InAlAsSb [R3m] (-1.5% uniaxial strain along [0001], other dimensions held) was studied in r2SCAN meta-GGA, where its energy relative to the unstrained structure equals 2.278 meV/atom and its uniaxial normal stress (compression negative) equals -1.705 GPa.

A 2D sheet of Sb₂SeTe₂ (+0.5% in-plane biaxial strain) was studied in SevenNet-l3i5 (machine-learned potential), where its energy relative to the unstrained structure equals 0.270 meV/atom and its average in-plane stress (tensile positive) equals 0.276 N/m.

Sn₄C₃Ge [R3m] (biaxially strained by +1.6% in the (0001) plane) was studied in rev-vdW-DF2, where its density of states within about 0.2 eV of the Fermi energy equals 0.170 states/eV per atom.

Cd₂HgF₆ [P3̄m1] ((0001) in-plane biaxial strain of +3%, no out-of-plane cell relaxation) was studied in r2SCAN meta-GGA, where its hole effective mass m_h* harmonically averaged over directions equals 6.801 m₀ and its half-trace of the in-plane stress tensor (compression negative) equals 5.911 GPa.

Within SevenNet-l3i5 (machine-learned potential), ordered Sn₀.₂₅Si₀.₇₅C [Amm2] (under uniaxial strain of +0.8% in the [100] direction) is found to have a mean atomic volume of 12 Å^3/atom.

Within HSE06@PBE, ordered In₀.₅Al₁.₅BN₃ [P3m1] (keeping the GaAl₃B₂N₆ lattice) is found to have a theoretical lowest direct band-gap energy E_dir of 2.336 eV.

Within LAK, Pb₃Se₂Te [Immm] is found to have a theoretical energy gap of 0.8 eV.

RuPb₂TaO₆ [Fm3̄m] was studied in DFT (PBE), where its a equals 8.068 Å, its ρ equals 10.02 g cm⁻³, its average nearest-neighbor distance equals 2.174 Å, its shortest center-to-vertex distance in the Pb coordination polyhedron equals 2.852 Å and its maximum first-shell Pb–neighbour separation r_max equals 2.852 Å.

ordered CdSe₀.₅Te₀.₅ [R3m] was studied in r2SCAN meta-GGA, where its Hill-averaged shear modulus G_H equals 14.54 GPa, its Young's modulus (Voigt–Reuss–Hill average) equals 39.38 GPa, its C11 equals 68.68 GPa, its C12 equals 34.63 GPa and its C13 equals 31.06 GPa.

Pb₂SnSeTe₂ [Imm2] (biaxially strained by +1.6% in the (010) plane) was studied in r2SCAN meta-GGA, where its mean atomic volume equals 33 Å^3/atom.

ordered Ge₀.₅Si₀.₅O₂ [P2₁] was studied in rSCAN, where its theoretical lowest direct band-gap energy E_dir equals 4.992 eV.

Within SevenNet-l3i5 (machine-learned potential), In₂PN [R3m] is found to have a mean atomic volume of 21 Å^3/atom.